crystal & symmetry & case & theory & remark & result \\
\hline
RbCeOSe & Pmm2 & - & PBEsol & - & density 4.366 g/cm³; mean nearest-neighbor separation 2.545 angstrom; unit-cell edge length a 3.953 angstrom; unit cell dimension b 5.419 angstrom; length of lattice vector c 5.691 angstrom; mean distance d$_{avg}$ of the 2 nearest atoms from the Ce site 2.185 angstrom \\
I-AuBr & I41/amd & +2.4% shear strain between [001] and [100] & r2SCAN+D3(BJ) & - & hole effective mass m$_h$* harmonically averaged over directions 0.473 m₀; strain energy 0.044 meV/atom; shear stress σ$_s$ 0.020 GPa \\
Li$_6$BSi$_2$ & P$\bar{6}$2m & - & PET-OMat-S (machine-learned potential) & without LO-TO splitting & highest optical phonon frequency at Γ 472 cm-1 \\
HfVO$_4$ & Cmmm & - & WC & - & net spin moment 0.2 μB/atom \\